DFT results

C interstitial near the nitrided SiO$_2$/4H-SiC interface on the polar faces, 5.4 Å into the 4H-SiC from interface 2, the C face, (000-1), of 4H-SiC against nitrided SiO2, bonded to 1 C + 2 Si at charge +2, bonded to 4 Si at charge -2
functional: HISS
remark: one site in one model; the same calculation in HSE06 missed its lab check
spacing of the (q/q−1) and (q+1/q) charge transition levels, U_eff = ε(q/q−1) − ε(q+1/q), at q = +1: 0.78 eV
spacing of the (q/q−1) and (q+1/q) charge transition levels, U_eff = ε(q/q−1) − ε(q+1/q), at q = 0: 1.51 eV